We ran PBE+SOC on a sheet of PtS2 (remark: doubtful) and found that its m_h* (harmonic average over directions) is 1.004 m₀.
We ran GGA-PBEsol on Sr2OCl2 [Cmmm, #65] (remark: doubtful) and found that its m_h* (harmonic average over directions) is 1.936 m₀.
We ran GGA-PBE on CaGaGeH [P3m1, #156] (+2% biaxial strain in the (0001) plane, other dimensions held) and found that its m_h* (harmonic average over directions) is 0.117 m₀, its E_strain is 6.964 meV per atom and its mean in-plane normal stress in the tension-positive convention is 3.068 GPa.
We ran GGA-PBEsol on LaLuAl2O6 [I-42m, #121] (+3.6% uniaxial strain along [001], other dimensions held) and found that its m_h* (harmonic average over directions) is 0.935 m₀.
We ran GGA-PBEsol on Cd2Zn3Te5 [R3m, #160] and found that its m_h* (harmonic average over directions) is 0.187 m₀.
When Cs2AgSbCl6 double perovskite [Fm-3m] is calculated with PBEsol+D3(BJ), the m_h* (harmonic average over directions) is 0.337 m₀.
When Ga4Te2SeS [P3m1, #156] is calculated with LDA, the m_h* (harmonic average over directions) is 0.259 m₀.
We ran GGA-PBEsol on GaAlO3 [R32, #155] (-2.4% biaxial strain in the (11-20) plane) (remark: doubtful) and found that its m_h* (harmonic average over directions) is 1.637 m₀.
We ran rVV10 on GeSi7C8 [P3m1, #156] (+2% uniaxial strain along [0001]) and found that its m_h* (harmonic average over directions) is 0.589 m₀, its E_strain is 6.574 meV per atom and its σ_uniaxial (tensile > 0) is 9.596 GPa.
When MgZn3O4 [Amm2, #38] (+1% uniaxial strain along [100]) is calculated with GGA-PBE, the m_h* (harmonic average over directions) is 0.674 m₀.
When CaSrTi2O6 [Amm2, #38] (-1% biaxial strain in the (001) plane) is calculated with r²SCAN, the m_h* (harmonic average over directions) is 1.241 m₀, the E_strain is 2.794 meV per atom and the mean in-plane normal stress in the tension-positive convention is -3.861 GPa.
When In2Al3As5 [R3m, #160] is calculated with LDA, the m_h* (harmonic average over directions) is 0.133 m₀.
When LiCu7O4 [C2/m, #12] is calculated with PBE+D3(BJ) (remark: doubtful), the m_h* (harmonic average over directions) is 0.415 m₀.
We ran LDA on Sn3Si5 [P-43m] and found that its m_h* (harmonic average over directions) is 0.166 m₀, its shear modulus (VRH average) is 43.94 GPa, its polycrystalline Young's modulus (Hill) is 109.3 GPa, its C11 is 113.6 GPa and its C12 is 49.58 GPa.
We ran GGA-PBE on AlGa3SbP3 [R3m] and found that its m_h* (harmonic average over directions) is 0.164 m₀.
When SnPtS4 [P-3m1, #164] (+1% biaxial strain in the (0001) plane) is calculated with LDA (remark: doubtful: the gap is so narrow that the bands may be inverted), the m_h* (harmonic average over directions) is 1.029 m₀.